Calculated properties

Q: What does DFT (r2SCAN) give for F-43m InP with [Ga_In] = 1.2×10²¹ cm⁻³ (6.25% of In sites) (periodically repeated neutral impurity, at the pure host's r2SCAN+rVV10 lattice constants, SOC not included) (remark: not checked against measurements)?
A: The impurity potential seen by electrons 0.81 eV from EC at a crystal momentum transfer of 1.07 Å⁻¹ (rms matrix element × V_cell) is 30 eV Å³.

Q: What does PW6B95-D3(BJ) on a saddle from the learned potential OrbMol-v2 give for the gas-phase ligand exchange ReF6 + SiH3N(CH3)2 → Re(N(CH3)2)F5 + SiH3F (remark: not checked against measurements; DFT didn't confirm this saddle; strong spin-orbit coupling is left out)?
A: The saddle-point electronic energy relative to the reactant asymptote on the doublet potential energy surface is -26.8 kJ mol⁻¹.

Q: What does HISS give for an As dangling bond (backed by two Ga) with S in place of the As near the interface of Al2O3 on As-terminated GaAs(001) (0.7 Å into the GaAs from interface 1, the upper As-terminated (001) face of GaAs against Al2O3) (remark: one site in one model; one charge is only metastable; the carrier is trapped on other atoms nearby; the same calculation in HSE06 missed its lab check)?
A: The thermodynamic charge transition level ε(+2/+1) referenced to the GaAs valence band maximum is -0.14 eV.

Task: estimate the RPBE on r2SCAN geometries result for the recoil ejection of SiCl from the surface of Cl-Si(100)(2×1) with one Si-Cl bond on each dimer atom (θ = 50° from the outward normal, φ random over open azimuths, SiCl kicked as a whole, 3 Si-Si surface bonds, Si 1.94 Å beneath the highest atom, 1.18 nm² cell, T = 0 K) (remark: the same calculation in r2SCAN missed its lab check on differences between elements' cohesive energies).
Answer: unrelaxed removal energy of neutral SiCl (all atoms fixed) 5.38 eV

Task: estimate the hybrid DFT (HSE06) result for the Sr_Hf-Sn_Hf complex in monoclinic HfO2 (P2_1/c, monoclinic) (charge -1, spin 1/2, about C1 symmetry, nucleus: O with 1 O at 2.12 Å and 3 Hf at 2.14 to 2.19 Å, with the most spin) (remark: this charge is never the stable one).
Answer: p-orbital spin population in the atom's PAW sphere 0.452 electrons

Q: What does r2SCAN+rVV10 give for a surface Al atom (bonded to 3 N, and to N of the adsorbate; level with the adsorbate-free surface's top heavy atom) beside reacted SiH3(NMe2) (split into C2H8NSi (on Al and N) and H (on Al)) on bare AlN(10-10) (coverage 1.08 per nm²) (remark: other products may be lower)?
A: The minimum bond distance r_min(Al–N) is 1.79 Å, the Al-N bond length (max) is 1.88 Å and the Al–N bond length to the adsorbate is 2.01 Å.

Task: estimate the r2SCAN molecular dynamics result for the P primary knock-on atom (PKA) in GaP (F-43m, cubic) (PKA coordinated by 4 Ga, 144-atom supercell, 0 K, recoil about 3° off [110] and 33° from the direction to a bonded neighbor, impact parameter 0.2 Å with the P atom 3.9 Å ahead, single trajectory, PKA energy 18.8 eV).
Answer: number of surviving Ga vacancies 0.00, number of surviving P vacancies 1, number of surviving interstitials, off-site atoms and antisites 2, N_repl (same-species replacements) 0.00 and final distance of the primary recoil atom from its original lattice site 4.8 Å

Q: What does harmonic transition-state theory on RPBE//rev-vdW-DF2 give for the reaction Al(C2H5)Br* → AlBr* + C2H5* on Al-terminated D023-ZrAl3(110)?
A: The base-10 logarithm of the forward reaction rate constant in s⁻¹ at 200 °C is 7.3, the base-10 logarithm of the forward reaction rate constant in s⁻¹ at 300 °C is 8.2, the base-10 logarithm of the forward reaction rate constant in s⁻¹ at 400 °C is 8.8 and the log10 of the reverse rate constant in s⁻¹ at 300 °C, per site at unit coverages is 10.7.